Cr2Se3 [P-31c] by HSE -> calculated band gap Eg 0.0 eV
Tl2U3Te6 [No. 12] by HSE -> calculated band gap Eg 0.0 eV
Rb3Pa2PuTe6 [No. 12] by HSE -> calculated band gap Eg 0.0 eV
CeSbOS2 [No. 11] by HSE -> calculated band gap Eg 0.0 eV
RbLaPtO3 [No. 12] by HSE -> calculated band gap Eg 2.2 eV
Ba2NpVS6 [No. 12] by r²SCAN -> calculated band gap Eg 0.0 eV
Sn3Se3S [P21/m] by HSE -> calculated band gap Eg 0.1 eV
CrNi2Cu [P4/mmm] by r²SCAN -> calculated band gap Eg 0.0 eV
RhSn4S8 [No. 166] by HSE -> calculated band gap Eg 0.0 eV
YMgPt4Si2 [No. 38] by r²SCAN -> calculated band gap Eg 0.0 eV
Cs3Au2Br11 [P21/c] by HSE -> calculated band gap Eg 2.2 eV
C30H32Cl2Cu2N6O2S2 [No. 12] by r2SCAN+rVV10 -> calculated band gap Eg 1.4 eV
C4H8Cl2O2Sn [P21/c] by r2SCAN+rVV10 -> calculated band gap Eg 5.3 eV
LaMg2Au2Zn2 [No. 166] by r²SCAN -> calculated band gap Eg 0.0 eV
LiI2Br [No. 1] by r2SCAN+rVV10 -> calculated band gap Eg 1.3 eV
CoRh3As4 [No. 6] by HSE -> calculated band gap Eg 0.0 eV